LDA run on Y2Ga3Al3 [R-3m], neutral Y-on-Ga antisite, 32-atom cell finished: density of states within about 0.4 eV of the Fermi energy = 0.383 states/eV per atom